Simulation summary

Compound	Space group	Functional	avg. Im ε_inter for λ from 800 to 2500 nm
YMgSi2	Pnma	r²SCAN	31
ThRhSn	P-62m	r²SCAN	21
CaCuGe3	P2/m	r²SCAN	32
TiMoN	P4/nmm	r²SCAN	30
Hf3Ni2RhAl3	P-62m	r²SCAN	26
YPd5Sn2	Immm	r²SCAN	34
V5Ge2As	I4/mcm	r²SCAN	35
Hf3Te4	C2/m	r2SCAN+rVV10	22
Pd4Cu4Ag	P-1	r²SCAN	33
YZnAl2	Cmcm	r²SCAN	36
CaNiGeSi2	I4mm	r²SCAN	38
Sr4Bi2N	Cmmm	r2SCAN+rVV10	6.7
Ti3C2S	P63/mmc	r²SCAN	38
La3Rh4In2	C2/m	r²SCAN	33
ScHfCuZn	P4mm	r²SCAN	25
V6NiPt	Pm-3	r²SCAN	67
ScRu2Ge2	I4/mmm	r²SCAN	22
YRhSn	Pnma	r²SCAN	28
Ba2Pt6GeB	R-3m	r²SCAN	37
Cr3Ru	P4/mmm	r²SCAN	32
TaNiIr	C2/m	r²SCAN	42
Lu3Pd2Ga9	Immm	r²SCAN	39
HfNbB3	Cmcm	r²SCAN	34
Sc2GaTe	Cmcm	r²SCAN	21
VRhIr	Cmcm	r²SCAN	53
Ta2Ru3Pd3	Pmmm	r²SCAN	38
FeRhCu	P4/nmm	r²SCAN	34
La8SiTe4S3	R-3m	r2SCAN+rVV10	17
Sc4NSe2S	P2/m	r²SCAN	19
SrFeCoP2	I-4m2	r²SCAN	22
Nb5Ge2Sb	I4/mcm	r²SCAN	37
VNiRhZn	P4mm	r²SCAN	42